Simulation summary

monoclinic CoGePdSi (#4) / MACE-MPA-0 (machine-learned potential) / lowest optical phonon at the zone centre (negative if imaginary) 93.02 cm⁻¹
orthorhombic zirconium titanium nitride (Zr3TiN2) (#38) / PET-OMat-S (machine-learned potential) / lowest optical phonon at the zone centre (negative if imaginary) 151.4 cm⁻¹
tetragonal Al5As4Sb (#119) / DFT-PBEsol / lowest optical phonon at the zone centre (negative if imaginary) 57.07 cm⁻¹
ZrTiGeSi3 (C2) / PET-MAD-S 1.6 (machine-learned potential) / lowest optical phonon at the zone centre (negative if imaginary) 114.5 cm⁻¹
MoSeTe (R3m) / PBE+D3(BJ) / lowest optical phonon at the zone centre (negative if imaginary) 138.4 cm⁻¹ / mean electronic relative permittivity 16.88 / long-wavelength refractive index (mean over directions) 4.109
rhombohedral BiGeSbTe4 (#160) / optB88-vdW / lowest optical phonon at the zone centre (negative if imaginary) 32.67 cm⁻¹
Fe5Co4Ni (P4/mmm) / PET-OMat-S (machine-learned potential) / lowest optical phonon at the zone centre (negative if imaginary) 86.31 cm⁻¹
tetragonal TaW2Mo2 intermetallic (#139) / SevenNet-0 (machine-learned potential) / lowest optical phonon at the zone centre (negative if imaginary) 72.20 cm⁻¹
Sn2GeSe6 (P-31m) / PET-OMAD-S+D3(BJ) (machine-learned potential) / lowest optical phonon at the zone centre (negative if imaginary) 54.83 cm⁻¹
tetragonal hafnium tantalum carbide (Hf2TaC3) (#139) / SevenNet-0 (machine-learned potential) / lowest optical phonon at the zone centre (negative if imaginary) 79.10 cm⁻¹
trigonal indium gallium aluminum arsenide (InGaAlAs3) (#156) / DFT-PBEsol / lowest optical phonon at the zone centre (negative if imaginary) 43.95 cm⁻¹
orthorhombic Pb5SSe4 (#71) / SevenNet-l3i5 (machine-learned potential) / lowest optical phonon at the zone centre (negative if imaginary) -38.75 cm⁻¹
orthorhombic Cu2S2Se2W (#42) / PBE+D3(BJ) / lowest optical phonon at the zone centre (negative if imaginary) 73.48 cm⁻¹
trigonal GeMgN2 (#156) / PET-OMat-S (machine-learned potential) / lowest optical phonon at the zone centre (negative if imaginary) 143.7 cm⁻¹
monoclinic N2OTiZr (#9) / MACE-MPA-0 (machine-learned potential) / lowest optical phonon at the zone centre (negative if imaginary) 147.1 cm⁻¹
SnGeSeTe (R3m) / PET-MAD-S 1.6 (machine-learned potential) / lowest optical phonon at the zone centre (negative if imaginary) 51.83 cm⁻¹
tetragonal SrHfZn2 intermetallic (#123) / MACE-MPA-0 (machine-learned potential) / lowest optical phonon at the zone centre (negative if imaginary) 72.38 cm⁻¹
Pb2SSe (P3m1) / PET-MAD-S 1.6 (machine-learned potential) / lowest optical phonon at the zone centre (negative if imaginary) 28.40 cm⁻¹
tetragonal barium silver nickel phosphide (BaAgNiP2) (#119) / MACE-MPA-0 (machine-learned potential) (remark: doubtful: it relaxed to a cell whose proportions differ from the given one's by over 8%) / lowest optical phonon at the zone centre (negative if imaginary) 55.79 cm⁻¹
CrPtTe2 (P-3m1) / PET-OMat-S (machine-learned potential) / lowest optical phonon at the zone centre (negative if imaginary) 45.68 cm⁻¹
cubic NiCu2Al intermetallic (#216) / DFT-PBEsol / lowest optical phonon at the zone centre (negative if imaginary) 174.5 cm⁻¹
CsTlClI (P4mm) / DFT-PBE / lowest optical phonon at the zone centre (negative if imaginary) 21.58 cm⁻¹
Ta2Nb2C3 (R3m) / PET-OMAD-S (machine-learned potential) / lowest optical phonon at the zone centre (negative if imaginary) 67.49 cm⁻¹
monoclinic NbW2Mo3 intermetallic (#12) / MACE-MPA-0 (machine-learned potential) / lowest optical phonon at the zone centre (negative if imaginary) 129.1 cm⁻¹
monoclinic copper indium aluminum oxide (Cu3In2AlO6) (#12) / DFT-PBEsol / lowest optical phonon at the zone centre (negative if imaginary) 72.51 cm⁻¹
β-InSe (P63/mmc), sheet, 1 layer / PBE+D3(BJ) / lowest optical phonon at the zone centre (negative if imaginary) 35.82 cm⁻¹
monoclinic hafnium tungsten oxide (HfWO4) (#4) / PET-MAD-S 1.6 (machine-learned potential) / lowest optical phonon at the zone centre (negative if imaginary) 114.4 cm⁻¹
orthorhombic PdNi3 intermetallic (#59) / MEAM (force field) / lowest optical phonon at the zone centre (negative if imaginary) 128.1 cm⁻¹
NbSnS4 (P2/m) / optB88-vdW / lowest optical phonon at the zone centre (negative if imaginary) -109.8 cm⁻¹
hexagonal tungsten molybdenum nitride (W2MoN3) (#187) / SevenNet-l3i5 (machine-learned potential) / lowest optical phonon at the zone centre (negative if imaginary) 58.84 cm⁻¹
monoclinic titanium vanadium silicide (TiVSi4) (#11) / PET-OMat-S (machine-learned potential) / lowest optical phonon at the zone centre (negative if imaginary) 168.8 cm⁻¹
trigonal titanium tantalum carbide (TiTaC) (#156) / PET-OMat-S (machine-learned potential) / lowest optical phonon at the zone centre (negative if imaginary) 189.8 cm⁻¹